Crystal & Symmetry & System & Functional & Remark & Result \\
\hline
orthorhombic ScFeC2 & Amm2, no. 38 & at the lattice parameters of ErFeC2 & PBEsol+DMFT & - & maximum PM-phase persistent d-shell moment 0.515 μB; maximum equal-time d-shell moment 1.803 μB; QP mass enhancement 1.484 \\
NiAs-type TiTe & - & under 3 GPa & r2SCAN+D3(BJ)-ATM & - & near-Fermi-level density of states (DOS, window half-width ≈ 0.2 eV) 0.638 states/eV per atom; average Fermi velocity 2.171 10⁵ m/s \\
Sc5PdGa4 & P4/mmm & - & hybrid DFT (HSE06) & - & bulk elastic modulus 87 GPa \\
Ca2InGaN2 & P4mm & - & DFT (r2SCAN) & - & R(589 nm) 23.16 %; 589 nm refractive index 2.112; k (589 nm) 1.145; 193 nm refractive index 1.286; k (193 nm) 1.636 \\
orthorhombic Mg3MoN3 & Cmcm, no. 63 & +1.6% isotropic strain within the (001) plane & DFT (PBEsol) & - & near-Fermi-level density of states (DOS, window half-width ≈ 0.4 eV) 0.147 states/eV per atom; strain-induced change in total energy 5.061 meV/atom; average in-plane stress (tensile positive) 4.330 GPa \\
triclinic C18H18Cl2N2O2 & P-1, no. 2 & -2% isotropic strain within the (010) plane & rVV10 & doubtful & directionally averaged hole effective mass (harmonic mean) 3.400 mₑ \\
rhombohedral ordered Na0.5Li0.5CaI3 & R3, no. 146 & - & PET-OMat-S (machine-learned potential) & - & elastic stiffness constant C44 8.65 GPa; Poisson's ratio νH in the Hill approximation 0.303; longitudinal sound speed in the polycrystalline material 2.609 km/s; polycrystalline transverse sound velocity 1.386 km/s; Debye temperature from elastic constants 136.6 K \\
BaSrAl4O8 & P-31m & - & SevenNet-l3i5 (machine-learned potential) & - & volume 14 Å³ per atom \\
BaLuTe2H & P4/mmm & on the lattice of BaLuTe2F & DD-PBE0 & - & computed smallest valence-to-conduction band gap at the same k-point 1.594 eV \\
cubic La2Zr2Se7 & Fd-3m, no. 227 & - & SevenNet-l3i5 (machine-learned potential) & - & bulk elastic modulus 67 GPa \\
tetragonal Mg2Zr2Sc & I4/mmm, no. 139 & - & SevenNet-0 (machine-learned potential) & doubtful: it relaxed to a cell whose proportions differ from the given one's by over 8% & minimum optical phonon frequency ω_min at the Γ point (imaginary modes negative) 55.42 cm^-1 \\
cubic ordered Ge0.875Sn0.125 & P-43m, no. 215 & - & DFT (r2SCAN) & - & density ρ 5.352 g cm⁻³; avg. NN distance rNN 2.496 angstrom; unit-cell edge length a 5.795 angstrom; avg. NN distance at the Sn site (4 neighbors) 2.593 angstrom \\